First-principles data

1. Ru (10-13) GB with F_i (site 1) + O_Ru (tight site): r2SCAN meta-GGA grain-boundary free volume 1.22 Å, specific resistance AR 1.138 fΩ m²
2. (11-24) grain boundary in ruthenium with interstitial carbon at both site 2 and site 3: r2SCAN meta-GGA grain-boundary free volume 0.728 Å, specific resistance AR 0.723 fΩ m²